Q: What does HSE06 give for a (100)-oriented slab of Ge1 S5 Sc5 (about 11 Å thick (on the ordered crystal's own axes), with Y for the outermost Sc)?
A: The work function Φ is 3.0 eV.